(101)-oriented alpha-cristobalite SiO2 with 4.9 Q3 Si-OH surface sites per nm², band of the skeletal bend at C bonded to three C and Hf (mixed with the C-C stretch of CH3 bonded to C; the higher in wavenumber of 2 such; 2 modes per cell) at the reacting site after the step O-H* + Hf(MeCp)2Me(OMe) → O-Hf(MeCp)Me(OMe)* + MeCpH, in-plane cell area of 1.6 nm²; GGA-PBEsol (remark: not checked against measurements; the product may have lower forms); IR intensity per cell with the field normal to the surface: 1.1 km/mol